Simulation summary

r²SCAN+U run on LuCuO₃ [No. 18] finished: bulk modulus B0 = 162 GPa
r2SCAN run on CdMn3S4 [P-43m] finished: bulk modulus B0 = 60 GPa
r2SCAN run on Ti₂FeCo₂Sb₃ [No. 156] finished: bulk modulus B0 = 111 GPa
r²SCAN+rVV10 run on MgGa₂SiAs₄ [No. 111] finished: bulk modulus B0 = 70 GPa
r²SCAN+rVV10 run on Bi₂PoTe₂ [No. 11] finished: bulk modulus B0 = 31 GPa
r2SCAN run on InAlSi₂S₆ [No. 1] finished: bulk modulus B0 = 27 GPa
r2SCAN run on MnTaN [No. 129] finished: bulk modulus B0 = 203 GPa
r2SCAN run on Mn2P [P4/nmm] finished: bulk modulus B0 = 123 GPa
r2SCAN run on MgAl₂RuO₆ [No. 148] finished: bulk modulus B0 = 226 GPa
r2SCAN run on MnFe₃N₄ [No. 121] finished: bulk modulus B0 = 159 GPa
r2SCAN run on Ba2LaTi3H3O6 [P4/mmm] finished: bulk modulus B0 = 128 GPa
r2SCAN run on Ru2O3 [R-3c] finished: bulk modulus B0 = 261 GPa